## H interstitial near the amorphous Al$_{2}$O$_{3}$/amorphous InGa$_{3}$Zn$_{2}$O$_{8}$ interface, 1.9 Å inside a-Al$_{2}$O$_{3}$ from interface 1, coordinated by 1 O (q = +1) or 1 Ga (q = -1)
DFT-HSE06 results
remark: one site in one model; one charge is only metastable; the H stays a proton, with its electrons on the stack's own atoms; this method missed its lab check; includes rebonding
ε$_{vert}$(0→+1) − E$_{VBM}$(a-InGa$_{3}$Zn$_{2}$O$_{8}$): 2.01 eV
reorganisation energy released in charge state +1 after vertical charge transition from 0: 1.87 eV
mass-weighted atomic displacement on charge capture or emission, ΔQ (+1/0): 8.0 amu^½ Å

## F interstitial near the amorphous HfO$_{2}$/amorphous InGa$_{3}$Zn$_{2}$O$_{8}$ interface, 0.1 Å deep in a-HfO$_{2}$ from interface 1, coordination 1 Hf + 1 Zn (q = +1), 2 Hf + 1 Zn (q = -1)
DFT-HSE06 results
remark: one site in one model; this method missed its lab check; includes rebonding
ε$_{vert}$(0→-1) − E$_{VBM}$(a-InGa$_{3}$Zn$_{2}$O$_{8}$): 2.64 eV
reorganisation energy released in charge state -1 after vertical charge transition from 0: 1.38 eV
mass-weighted atomic displacement on charge capture or emission, ΔQ (0/-1): 4.5 amu^½ Å